DFT results

Compound & Symmetry & System & Functional & Remark & Surface energy [J/m²] \\
\hline
CrCo4 & I4/m & (110) surface, 7.7 Å film & MEAM (force field) & - & 2.02 \\
orthorhombic Ca$_{4}$AuAgN$_{2}$ & Amm2 & (010) surface plane, 7.0 Å thick film & HISS & doubtful: it includes the strain energy of another functional's geometry & 1.22 \\
NiTe & I4/m & (100) surface, 4.5 Å film & r2SCAN & - & 0.45 \\
monoclinic MnFeS$_{3}$ & P2$_{1}$/m & (100) surface plane, 11.1 Å thick film & PBEsol & - & 0.57 \\
tetragonal TaPd$_{2}$ & I4/mmm & (001) surface plane, 8.4 Å thick film & HSEsol & doubtful: it includes the strain energy of another functional's geometry & 2.53 \\
SrCuBiS3 & P21/m & (001) surface, 8.4 Å film & PBEsol & - & 0.35 \\
orthorhombic CrCo$_{2}$ & Cmcm & (001) surface plane, 3.9 Å thick film & MEAM (force field) & - & 1.77 \\
rhombohedral RhPt$_{2}$Al$_{4}$ & R$\bar{3}$m & (0001) surface plane, 13.7 Å thick film & TM & doubtful: it includes the strain energy of another functional's geometry & 1.70 \\
monoclinic IrN$_{2}$ & P2$_{1}$/c & (001) surface plane, 6.9 Å thick film & MACE-MPA-0 (machine-learned potential) & doubtful & 0.59 \\
cubic PbPo & Fm$\bar{3}$m & (001) surface plane, 16.4 Å thick film & LAK & doubtful: it includes the strain energy of another functional's geometry & 0.17 \\
MnFe2Ni3 & P4/nmm & (100) surface, 7.0 Å film & MEAM (force field) & - & 1.98 \\
monoclinic CaMg$_{3}$Zn & P2$_{1}$/m & (010) surface plane, 4.3 Å thick film & r²SCAN+D3(BJ) & doubtful: it includes the strain energy of another functional's geometry & 0.88 \\